Simulation summary

low-density amorphous InGaZnO₄ (4.75 g/cm³), In atom (bonded to 5 O; to 6 O without the defect; 3.00 Å from the defect) at interstitial H (charge -1; as a hydroxyl; nearest metals Ga at 2.4 Å, Zn at 2.5 Å, In at 2.5 Å, Zn at 3.0 Å and In at 3.0 Å) by LAK on r²SCAN geometries (remark: such values missed their lab check, which had only other elements; a learned potential made the glass; it may ionize in a larger cell; metals trap two of the electrons, and in HSE06 such forms are almost never as stable as charge +1) → ¹¹⁵In quadrupolar coupling constant C_Q -349 MHz